DFT results

BaAu3Zn2 (space group P6/mmm) by r2SCAN → frequency shift per unit pressure of the highest Gamma-point phonon 6.19 cm⁻¹ per GPa, mode Grüneisen parameter γi for the highest zone-centre optical mode 2.62, pressure derivative of the highest Raman-active phonon frequency 2.95 cm⁻¹ per GPa, lowest Grüneisen coefficient of Brillouin-zone-centre vibrations with frequencies exceeding 50 cm⁻¹ 1.81, hydrostatic bulk modulus 79 GPa
majindeite (Mg2Mo3O8) by r²SCAN+U → frequency shift per unit pressure of the highest Gamma-point phonon 4.32 cm⁻¹ per GPa, mode Grüneisen parameter γi for the highest zone-centre optical mode 0.88, pressure derivative of the highest Raman-active phonon frequency 4.22 cm⁻¹ per GPa, lowest Grüneisen coefficient of Brillouin-zone-centre vibrations with frequencies exceeding 50 cm⁻¹ 0.31, hydrostatic bulk modulus 175 GPa, ω_max(Γ) without LO-TO splitting 853 cm⁻¹
Pb5Zr2Ti3O15 (space group Cmm2) by r2SCAN → frequency shift per unit pressure of the highest Gamma-point phonon 6.27 cm⁻¹ per GPa, mode Grüneisen parameter γi for the highest zone-centre optical mode 0.70, pressure coefficient of the highest-frequency Raman-active mode 6.27 cm⁻¹ per GPa, hydrostatic bulk modulus 86 GPa, ω_max(Γ) without LO-TO splitting 769 cm⁻¹
MgHgTe2 (space group I-42d) by r2SCAN → frequency shift per unit pressure of the highest Gamma-point phonon 10.82 cm⁻¹ per GPa, mode Grüneisen parameter γi for the highest zone-centre optical mode 1.64, pressure derivative of the highest Raman-active phonon frequency 10.82 cm⁻¹ per GPa, lowest Grüneisen coefficient of Brillouin-zone-centre vibrations with frequencies exceeding 50 cm⁻¹ -1.08, hydrostatic bulk modulus 39 GPa, ω_max(Γ) without LO-TO splitting 255 cm⁻¹
MoGeSi (space group P3_212) by r2SCAN → frequency shift per unit pressure of the highest Gamma-point phonon 2.66 cm⁻¹ per GPa, mode Grüneisen parameter γi for the highest zone-centre optical mode 1.47, pressure derivative of the highest Raman-active phonon frequency 2.66 cm⁻¹ per GPa, lowest Grüneisen coefficient of Brillouin-zone-centre vibrations with frequencies exceeding 50 cm⁻¹ 0.88, hydrostatic bulk modulus 197 GPa, ω_max(Γ) without LO-TO splitting 356 cm⁻¹